Computed values

| Compound | Symmetry | Method | Result |
|---|---|---|---|
| Ba2YAlO5 | P2_1/c | r²SCAN | electron effective mass at 7° from the a axis 0.45 m_e; m_e*[010] 0.78 m_e; electron effective mass at 7° from c* 0.84 m_e |
| Tl2AgAsCl6 | I4/m | r2SCAN+rVV10 | effective mass of electrons in the (001) plane 0.54 m_e; m_e* along c 0.44 m_e |
| NH4FeCl4 | I4_1/a | r2SCAN+U+rVV10 | effective mass of electrons in the (001) plane 42 m_e; m_e* along c 32 m_e |
| Ac2ScCrO6 | P2_1/c | r2SCAN+U | out-of-plane (⊥ ab) electron effective mass m* 0.72 m_e; m_e*[010] 1.9 m_e; electron effective mass along [100] 1.9 m_e |